Calculations on substitutional Mo on the Cr site in cubic ordered Hf0.5Zr0.5Cr2 in F-43m (1 in 16) with MACE-MPA-0 (machine-learned potential) yield a substitution energy of -0.12 eV.
With r²SCAN, we obtain for substitutional Si on the Ti site in ilmenite nickel titanate in R-3 (1 in 8) (remark: not the ground state) a substitution energy of 2.05 eV.
With r2SCAN+SOC, we obtain for substitutional K on the Na site in trigonal NaHf2N3 in P-3m1 (1 in 4) a substitution energy of 0.79 eV.
Calculations on substitutional Te on the Se site (next to 1 Nb and 2 Zr) in a sheet of Zr2NbSe6 (1 in 18) with MS0 (remark: doubtful: it includes the strain energy of another functional's geometry) yield a substitution energy of 0.75 eV.
Calculations on substitutional As on the Te site (next to 2 Pb and 4 Sn) in orthorhombic PbSn3Te4 in Cmmm (1 in 16) with SOGGA yield a substitution energy of 0.65 eV.
With r2SCAN+rVV10+SOC, we obtain for Ga substituting for Hg in AgCuHgGeSe4 in I-4 (1 in 4) (remark: doubtful: it includes the strain energy of another functional's geometry) a substitution energy of -0.24 eV.
Calculations on Ga substituting for In (site 1 of 3) in In6AlSb7 in I-4m2 (1 in 12) with HSE06 (remark: doubtful: it includes the strain energy of another functional's geometry) yield a substitution energy of 0.02 eV.
Calculations on Ru substituting for Zn in ZnAl2O4 spinel in Fd-3m (1 in 4) with r²SCAN yield a substitution energy of 5.08 eV.
Calculations on Sb substituting for Nb (site 2 of 3) in Nb3WSeTe7 in Cm (1 in 9) with optB88-vdW (remark: doubtful: it includes the strain energy of another functional's geometry) yield a substitution energy of 2.80 eV.
Calculations on substitutional Mn on the Ti site in monoclinic Ti2Mo3Si3 in C2/c (1 in 8) with r2SCAN+rVV10 (remark: doubtful: it includes the strain energy of another functional's geometry) yield a substitution energy of 1.15 eV.
With HSE06, we obtain for substitutional Sc on the Hf site in tetragonal ordered Hf0.5Ti0.5Ga in P4/mmm (1 in 8) a substitution energy of -0.15 eV.
With PBEsol, we obtain for substitutional Mo on the Nb site (12-fold site) in tetragonal Be2Nb3 in P4/mbm (1 in 18) a substitution energy of -0.28 eV.
Calculations on substitutional La on the Sr site (4-fold site) in orthorhombic Sr5Ag3 in Fmmm (1 in 20) with HSE06 yield a substitution energy of 0.25 eV.
Calculations on substitutional Al on the Zn site (site 4 of 4) in monoclinic Be2Zn4SeTe5 in Cm (1 in 12) with rev-vdW-DF2 (remark: doubtful: it includes the strain energy of another functional's geometry) yield a substitution energy of 1.09 eV.
Calculations on substitutional Nb on the vanadium site in tetragonal VIr2Co in P4/mmm (1 in 8) with PBEsol yield a substitution energy of -0.10 eV.
Calculations on substitutional Pb on the Al site in cubic Sc6Al2N in Fm-3m (1 in 8) with OFR2 (remark: doubtful: it includes the strain energy of another functional's geometry) yield a substitution energy of -0.22 eV.
With HSE06, we obtain for substitutional Ir on the Ru site (next to 4 Al, 6 Ru and 4 Ta) in tetragonal TaRu5Al4 in P4/mmm (1 in 20) a substitution energy of -0.48 eV.
Calculations on Cu substituting for Au in Au3Ag7Zn in P3 (1 in 9) with LDA (remark: doubtful: it includes the strain energy of another functional's geometry) yield a substitution energy of 0.41 eV.
Calculations on substitutional P on the S site (next to 2 Co, 1 Cr and 1 Mg) in orthorhombic MgCoCrS4 in Imma (1 in 16) with r2SCAN+rVV10 yield a substitution energy of 2.02 eV.
Calculations on substitutional Sb on the Ti site in NiAs-type titanium monosulfide (1 in 18) with HSE06 yield a substitution energy of 5.66 eV.
Calculations on W substituting for Nb (site 2 of 2) in PtTiNb2S8 in P3m1 (1 in 8) with HSE06+D3(BJ) yield a substitution energy of 1.97 eV.
Calculations on substitutional Cu on the Pt site in tetragonal PtPd6Au in P4/mmm (1 in 4) with PBEsol yield a substitution energy of -0.18 eV.
With PBEsol, we obtain for Si substituting for Ga in ScAuGa in P-6m2 (1 in 12) a substitution energy of -0.15 eV.
Calculations on substitutional W on the Cu site in tetragonal Cu2ZnSnSe4 (CZTSe) in I-42m (1 in 8) with PBEsol yield a substitution energy of 3.03 eV.